According to BLYP, SrZrO3 (space group Pm-3m) (at 5 GPa) has a lowest optical phonon frequency at Γ (imaginary shown as negative) of -65.09 cm^-1.
According to r²SCAN, HfWO5 (space group I4mm) (at 4 GPa) has a length of lattice vector a of 5.272 angstrom, a unit-cell edge length c of 9.381 angstrom, a density of 5.635 g/cc, an average nearest-neighbor distance of 1.853 angstrom, a minimum distance from O to its nearest neighbors of 1.802 angstrom and a maximum first-shell O–neighbour separation r_max of 1.990 angstrom.
At the revTPSS level, orthorhombic TaW₃O₈ (space group Pmmm, no. 47) shows a N(E) within ~0.4 eV of E_F of 0.388 states/eV per atom.
According to PET-MAD-S 1.6 (machine-learned potential), trigonal BaAlSiH (space group P3m1, no. 156) has a volume per atom of 21.2 A^3/atom.
According to EAM (force field), NiAg3 (space group P4/mmm) (-1.5% uniaxial strain along [110], other dimensions held) (remark: without LO-TO splitting) has a maximum zone-center phonon frequency (no LO-TO splitting) of 212 cm^-1.
At the rSCAN level, a two-dimensional crystal of BiIn₃Se₃Te₃ shows an E_f of -0.44 eV/atom.
At the r²SCAN level, rhombohedral ordered AlP₀.₅Sb₀.₅ (space group R3m, no. 160) shows a hole effective mass (harmonic mean over directions) of 0.243 m_e.
According to GFN1-xTB (tight binding), rhombohedral Si₇C₃ (space group R3m, no. 160) (ε_biax = +1.5% in the (0001) plane, all other strains zero) has a N(E) within ~0.2 eV of E_F of 0.097 states/eV per atom, an E_strained − E_unstrained of 5.667 meV atom⁻¹ and a mean in-plane stress σ_∥ (positive = tensile) of 3.973 GPa.